Simulation summary

Q: What does r²SCAN with HSE06 band edges give for V_Al in Mg3Al2Si3O12 (No. 230)?
A: The (2-/3-) level relative to the valence band maximum is 2.62 eV and the (2-/3-) level's depth below the conduction band minimum is 4.43 eV.

Q: What does r²SCAN with HSE06 band edges give for F_S in Ga2SiS (No. 122) (at the defect's most favorable μ limit)?
A: The formation energy (E_F = E_g/2) is 1.90 eV.

Task: estimate the r²SCAN with HSE06 band edges result for Al_Ca in Ca3Al2P4 (No. 15) (on the 4e position, fractional coordinates 0, 0.1, 0.25).
Answer: zero-phonon line energy E_ZPL for capture of a hole by the defect with charge 0 1.28 eV, structural relaxation energy after a defect of charge 0 captures a hole 0.35 eV, ⟨ħω⟩ (h⁺ capture, initial q = 0) 31 meV, lower bound on the electron–phonon coupling strength (Huang–Rhys S) for hole capture at defect charge 0 11.1, classical barrier ΔE_b for non-radiative hole capture in the 0 charge state 0.63 eV and luminescence peak if a centre of charge 0 captures a hole radiatively 0.94 eV

Q: What does r2SCAN give for a dilute solid solution of antimony in H-phase Ti2AlC (remark: it replaces Al; with a chemical potential of -0.83 eV for the replaced atom)?
A: The solution enthalpy referenced to the pure solute element is -1.61 eV.

Q: What does r²SCAN with HSE06 band edges give for N_O in CdGaON (No. 29) (host decomposition products as atomic reservoirs)?
A: The formation energy at the VBM for charge state 0 is 1.91 eV and the formation energy at the VBM for charge state -1 is 2.90 eV.

Task: estimate the r²SCAN+rVV10 with HSE06 band edges result for P on Se's site in In4Se3 (Pnnm) (site 4g at 0.35 0.1 0).
Answer: (0/-) level relative to the valence band maximum 0.01 eV and (0/-) level's depth below the conduction band minimum 0.59 eV

Task: estimate the r²SCAN+rVV10 result for a random substitutional alloy of Ta0.5Nb0.5S3 (No. 11).
Answer: average first-neighbour Nb–S interatomic distance 2.55 angstrom and average first-neighbour Ta–S interatomic distance 2.54 angstrom

Task: estimate the r2SCAN result for the (001) surface of β-ZnP2 (P21/c) (ending in P over P and ZnP).
Answer: surface energy 0.82 J m⁻²